{"compound": "Ga4NAs3", "space_group": "Cm", "system": "applied [010]–[100] shear of +1.5%", "method": "r²SCAN", "mean nearest-neighbour (NN) spacing [Å]": 2.206, "shortest bond length from N to its first coordination sphere [Å]": 1.969, "longest N–neighbour distance in the first coordination sphere [Å]": 2.191}
{"compound": "Ta2Zn2C", "space_group": "R-3m", "system": "constrained to the Ta2Au2C lattice", "method": "r²SCAN", "mean nearest-neighbour (NN) spacing [Å]": 2.433, "mean Zn-site bond distance (CN = 13) [Å]": 3.019}
{"compound": "SrSiO3", "space_group": "Pm-3m", "system": "-1.5% biaxial strain in the (001) plane, other dimensions held", "method": "HSE", "mean nearest-neighbour (NN) spacing [Å]": 1.953, "shortest bond length from Si to its first coordination sphere [Å]": 1.799, "longest Si–neighbour distance in the first coordination sphere [Å]": 1.826}
{"compound": "Ru2B3", "space_group": "P63/mmc", "system": "applied [11-20]–[0001] shear of +1.12%", "method": "r²SCAN", "mean nearest-neighbour (NN) spacing [Å]": 2.044, "shortest bond length from Ru to its first coordination sphere [Å]": 2.175, "longest Ru–neighbour distance in the first coordination sphere [Å]": 2.202}
{"compound": "SrTaO2", "space_group": "C2/m", "system": "constrained to the CaTaO2 lattice", "method": "r²SCAN", "mean nearest-neighbour (NN) spacing [Å]": 2.248, "mean Sr-site bond distance (CN = 6) [Å]": 2.382}
{"compound": "Ru3PtNiAl5", "space_group": "P4mm", "system": "applied [001]–[100] shear of +4.5%", "method": "r²SCAN", "mean nearest-neighbour (NN) spacing [Å]": 2.519, "shortest bond length from Pt to its first coordination sphere [Å]": 2.612, "longest Pt–neighbour distance in the first coordination sphere [Å]": 3.004}
{"compound": "Sn2Te2Se", "space_group": "Cmc21", "system": "-2.25% strain along [100], no Poisson relaxation", "method": "GGA-PBEsol", "mean nearest-neighbour (NN) spacing [Å]": 2.903, "shortest bond length from Se to its first coordination sphere [Å]": 2.780, "longest Se–neighbour distance in the first coordination sphere [Å]": 2.992}
{"compound": "Sn4Ge4SeSTe6", "space_group": "Pm", "system": "+2% biaxial strain in the (001) plane, other dimensions held", "method": "HSE", "mean nearest-neighbour (NN) spacing [Å]": 2.872, "shortest bond length from Sn to its first coordination sphere [Å]": 2.711, "longest Sn–neighbour distance in the first coordination sphere [Å]": 3.477}
{"compound": "C4H11NO2Se", "space_group": "Pmn21", "system": "constrained to the C4H11NO2S lattice", "method": "HSE06+D3", "mean nearest-neighbour (NN) spacing [Å]": 1.186, "mean Se-site bond distance (CN = 4) [Å]": 1.755}
{"compound": "YScIn2N4", "space_group": "I-4m2", "system": "constrained to the YScGa2N4 lattice", "method": "HSE", "mean nearest-neighbour (NN) spacing [Å]": 2.088, "mean In-site bond distance (CN = 2) [Å]": 2.105}
{"compound": "Y5Ti3N8", "space_group": "R-3m", "system": "+1.6% strain along [1-100], no Poisson relaxation", "method": "r²SCAN", "mean nearest-neighbour (NN) spacing [Å]": 2.272, "shortest bond length from Y to its first coordination sphere [Å]": 2.327, "longest Y–neighbour distance in the first coordination sphere [Å]": 2.443}
{"compound": "TiCoSi", "space_group": "Pnma", "system": "+2% strain along [100], no Poisson relaxation", "method": "r²SCAN", "mean nearest-neighbour (NN) spacing [Å]": 2.391, "shortest bond length from Ti to its first coordination sphere [Å]": 2.624, "longest Ti–neighbour distance in the first coordination sphere [Å]": 3.231}
{"compound": "tin telluride", "space_group": "Pnma", "system": "applied [010]–[001] shear of +5.4%", "method": "r²SCAN+rVV10", "mean nearest-neighbour (NN) spacing [Å]": 2.954, "shortest bond length from Sn to its first coordination sphere [Å]": 2.954, "longest Sn–neighbour distance in the first coordination sphere [Å]": 2.989}
{"compound": "LiEuBi", "space_group": "P63/mmc", "system": "constrained to the LiBaBi lattice", "method": "GGA-PBEsol", "mean nearest-neighbour (NN) spacing [Å]": 3.130, "mean Eu-site bond distance (CN = 12) [Å]": 3.647}
{"compound": "Cd2Hg3S4Se", "space_group": "Imm2", "system": "constrained to the Mg2Hg3S4Se lattice", "method": "HSE", "mean nearest-neighbour (NN) spacing [Å]": 2.531, "mean Cd-site bond distance (CN = 4) [Å]": 2.538}
{"compound": "CdHfN2", "space_group": "I41/amd", "system": "on the lattice of MgHfN2", "method": "r²SCAN", "mean nearest-neighbour (NN) spacing [Å]": 2.126, "mean Cd-site bond distance (CN = 6) [Å]": 2.294}
{"compound": "Ta3NbO6", "space_group": "P-1", "system": "+2.4% uniaxial strain along [100], other dimensions held", "method": "r²SCAN", "mean nearest-neighbour (NN) spacing [Å]": 2.031, "shortest bond length from Nb to its first coordination sphere [Å]": 2.117, "longest Nb–neighbour distance in the first coordination sphere [Å]": 2.311}
{"compound": "perovskite lutetium nickelate", "space_group": "Pnma", "system": "applied [010]–[100] shear of +6.75%", "method": "r²SCAN", "mean nearest-neighbour (NN) spacing [Å]": 1.974, "shortest bond length from Ni to its first coordination sphere [Å]": 1.899, "longest Ni–neighbour distance in the first coordination sphere [Å]": 2.019}
{"compound": "SnCdSeTe", "space_group": "P63mc", "system": "constrained to the SnZnSeTe lattice", "method": "r²SCAN+rVV10", "mean nearest-neighbour (NN) spacing [Å]": 2.707, "mean Cd-site bond distance (CN = 3) [Å]": 2.566}
{"compound": "Mn2Ni4PtPd", "space_group": "Pmmm", "system": "+2.25% biaxial strain in the (001) plane, other dimensions held", "method": "r²SCAN", "mean nearest-neighbour (NN) spacing [Å]": 2.632, "shortest bond length from Pd to its first coordination sphere [Å]": 2.634, "longest Pd–neighbour distance in the first coordination sphere [Å]": 2.664}
{"compound": "Rb3FeO4", "space_group": "I4/mmm", "system": "constrained to the K3FeO4 lattice", "method": "HSE", "remark": "doubtful: two programs disagree under PBEsol", "mean nearest-neighbour (NN) spacing [Å]": 2.157}
{"compound": "Li4MnVAs3O12", "space_group": "P1", "method": "r²SCAN", "remark": "doubtful: two programs disagree under PBEsol", "mean nearest-neighbour (NN) spacing [Å]": 1.763, "mean As-site bond distance (CN = 4) [Å]": 1.692}
{"compound": "Ni3Sn4", "space_group": "C2/m", "system": "applied [001]–[010] shear of +4.5%", "method": "r²SCAN", "mean nearest-neighbour (NN) spacing [Å]": 2.567, "shortest bond length from Ni to its first coordination sphere [Å]": 2.534, "longest Ni–neighbour distance in the first coordination sphere [Å]": 2.748}
{"compound": "MnCoSi", "space_group": "I4mm", "system": "constrained to the MnCoGe lattice", "method": "GGA-PBEsol", "mean nearest-neighbour (NN) spacing [Å]": 2.407, "mean Si-site bond distance (CN = 14) [Å]": 2.622}